Calculated properties

Rb₂YScSe₂S₂ (P2/m) was studied in vdW-DF2, where its enthalpy of formation equals -1.91 eV/atom.
ZnGa₂GeN₄ (Pm) was studied in RPA@r2SCAN, where its enthalpy of formation equals -0.43 eV/atom.
Within MACE-MPA-0 (machine-learned potential), Sr₂PtAl₂Ga (P6̄m2) is found to have an enthalpy of formation of -0.59 eV/atom.
LiHfIrSn (F-43m) was studied in LDA, where its enthalpy of formation equals -0.79 eV/atom.
Within r2SCAN, Ga₃SbN₃As (P3m1) is found to have an enthalpy of formation of -0.12 eV/atom.
LaAsTe (P4/nmm) was studied in HSE06, where its enthalpy of formation equals -1.41 eV/atom.
MoRh2 (Cmcm) was studied in SevenNet-l3i5 (machine-learned potential), where its enthalpy of formation equals -0.22 eV/atom.
ScZrSnN (P3̄m1) was studied in PET-OMAD-S (machine-learned potential), where its enthalpy of formation equals -1.37 eV/atom.